Calculated properties

rVV10 run on HfSi3C2Ge2 [P3m1] finished: cell volume per atom = 15.6 Å³/atom
PBEsol run on NbTi2Hf2N5 [Cm], +2% uniaxial strain along [001] finished: cell volume per atom = 10.6 Å³/atom
GFN1-xTB (tight binding) run on Ti7CN6 [R-3m] finished: cell volume per atom = 9.3 Å³/atom
r2SCAN run on Pt3CoGeSi3 [Pm], -1% biaxial strain in the (001) plane finished: cell volume per atom = 14.3 Å³/atom